InAl₃P₄ (P-43m), Mg interstitial, an ordered alloy
functional: HSE06
remark: the guest may have taken a host atom's site
closest magnesium–phosphorus distance, charge state 0: 2.35 Å